| Formula | Symmetry | Case | Method | Result |
|---|---|---|---|---|
| Ag4Cu (101) | P4/mmm | film thickness 8.4 Å | PET-MAD-S 1.6 (machine-learned potential) | surface energy γ 1.13 J/m^2 |
| Mo2S8SnV | Imm2 | - | HSE06+D3(BJ) | net spin moment 0.09 μB per atom |
| ClHK2O (100) | P2_1/m | film thickness 12.1 Å | HISS | theoretical smallest direct gap 5.681 eV |
| Al3CuNi2 (110) | P4/mmm | film thickness 8.2 Å | rev-vdW-DF2 | theoretical VBM–CBM gap 0.00 eV |
| Ba3LaO4 | P-1 | O-site N (N_O) (next to 4 Ba and 2 La), 1 out of 16 | HSE06 | density of electronic states g(E) within roughly 0.4 eV on either side of the Fermi level 0.180 states/eV per atom |
| CoNb2Si2 (010) | C2/m | film thickness 5.5 Å | HSE12s | density of electronic states g(E) within roughly 0.2 eV on either side of the Fermi level 0.557 states/eV per atom |
| Ruddlesden-Popper Ba2ZrO4 | I4/mmm | C substituting for O (next to 2 Zr), 1 in 20 | PBEsol | substitutional energy 9.19 eV |
| sinoite (N2OSi2) | - | O-site H (H_O), 1 out of 12 | HSE06 | theoretical max. energy gap near EF 3.400 eV; theoretical energy of the lowest unoccupied state relative to the highest occupied state 1.971 eV; net spin magnetic moment per cell 1 μB; maximum local spin moment 0.113 μB |
| Ni2ScYZn | Imm2 | - | PBEsol | density of electronic states g(E) within roughly 0.2 eV on either side of the Fermi level 0.669 states/eV per atom; Hill shear modulus 38.58 GPa; VRH Young's modulus 103.3 GPa; Voigt-Reuss-Hill Poisson ratio ν_VRH 0.339; longitudinal sound velocity vl (polycrystalline) 4.989 km/s; S-wave velocity of the polycrystalline material 2.465 km/s |
| F6Li2Sn | P4_2/mnm | neutral antisite Li on the Sn sublattice (Li_Sn), 36-atom cell, μi = μi(pure element) | r²SCAN | defect formation energy 9.72 eV |
| Au2Cu3 | R-3m | neutral Au vacancy, 35-atom cell | PBEsol | density of electronic states g(E) within roughly 0.4 eV on either side of the Fermi level 0.294 states/eV per atom |
| InZn12 | C2/m | neutral Zn monovacancy (V_Zn) (site 3 of 3), cell size N_atoms = 26 | r²SCAN | density of electronic states g(E) within roughly 0.4 eV on either side of the Fermi level 0.316 states/eV per atom |